Calculated properties

| Compound | Symmetry | Case | Functional | Result |
|---|---|---|---|---|
| LaRh3 | C2/m | Pt substituting for Rh (site 3 of 3), 1 in 27 | r²SCAN | density of states N(E) averaged over approximately EF ± 0.4 eV 0.908 states/eV per atom |
| Nb3B4 | C2/m | Se substituting for B (9-fold site), 1 in 20 | r2SCAN+rVV10 | density of states N(E) averaged over approximately EF ± 0.4 eV 0.324 states/eV per atom |
| 1T-titanium disulphide | P-3m1 | - | optPBE-vdW | density of states N(E) averaged over approximately EF ± 0.4 eV 0.230 states/eV per atom |
| orthorhombic MgYHgIn | Imm2 | - | MVS | density of states N(E) averaged over approximately EF ± 0.4 eV 0.291 states/eV per atom |
| cubic TaMn4Ga | F-43m | neutral vacancy on the Ga sublattice (V_{Ga}), supercell of 24 atoms | r²SCAN | density of states N(E) averaged over approximately EF ± 0.4 eV 0.972 states/eV per atom; spin polarization near the Fermi level 37.89 %; total magnetic moment per cell 13.98 Bohr magnetons; maximum local spin moment 1.789 Bohr magnetons |
| Hf5Si4 | P41212 | - | SG4 | density of states N(E) averaged over approximately EF ± 0.4 eV 0.508 states/eV per atom |
| triclinic Y6SbP2S3 | P-1 | substitutional Se impurity at the S site (Se_{S}) (site 2 of 2), 1/9 substitution | r2SCAN+D3(BJ) | density of states N(E) averaged over approximately EF ± 0.4 eV 0.304 states/eV per atom |
| monoclinic HfZr3NbN5 | Cm | substitutional C impurity at the N site (C_{N}) (site 5 of 5), 1/15 substitution | HSE06 | density of states N(E) averaged over approximately EF ± 0.4 eV 0.274 states/eV per atom |
| trigonal Y2HfN3 | P-3m1 | neutral C interstitial (C_{i}), supercell of 24 atoms | r2SCAN+rVV10+SOC | density of states N(E) averaged over approximately EF ± 0.4 eV 0.147 states/eV per atom |
| hexagonal Ti3C2As | P6_3/mmc | neutral vacancy on the Ti sublattice (V_{Ti}) (6-fold site), supercell of 48 atoms | r²SCAN | density of states N(E) averaged over approximately EF ± 0.4 eV 0.396 states/eV per atom |
| Ta2NbCN2 | P3m1 | - | MS-PBEl | density of states N(E) averaged over approximately EF ± 0.4 eV 0.404 states/eV per atom |
| triclinic Pt4SeS5Te2 | P1 | - | rVV10 | density of states N(E) averaged over approximately EF ± 0.4 eV 0.263 states/eV per atom; E_mix (ref. Pt2Se3Te and Pt2S3Te, both Cm) 3.603 meV atom⁻¹ |
| tetragonal Y2CrPt3Si4 | P-4m2 | - | r²SCAN | density of states N(E) averaged over approximately EF ± 0.4 eV 0.343 states/eV per atom; spin polarization near the Fermi level -1.45 %; maximum local spin moment 2.870 Bohr magnetons |
| Cr2FeGaN | P4/mmm | neutral Fe vacancy, 30-atom cell | r2SCAN+rVV10 | density of states N(E) averaged over approximately EF ± 0.4 eV 0.626 states/eV per atom; spin polarization near the Fermi level -3.69 %; total magnetic moment per cell 40.39 Bohr magnetons; maximum local spin moment 2.414 Bohr magnetons |
| orthorhombic Y4CoGa3 | Pmm2 | neutral vacancy on the Ga sublattice (V_{Ga}) (site 1 of 3), supercell of 32 atoms | r2SCAN+rVV10 | density of states N(E) averaged over approximately EF ± 0.4 eV 0.856 states/eV per atom |
| mitrofanovite Pt3Te4 | - | substitutional Ti impurity at the Pt site (Ti_{Pt}) (next to 6 Te), 1/12 substitution | r²SCAN | density of states N(E) averaged over approximately EF ± 0.4 eV 0.412 states/eV per atom; spin polarization near the Fermi level 7.03 %; total magnetic moment per cell 0.247 Bohr magnetons; maximum local spin moment 0.256 Bohr magnetons |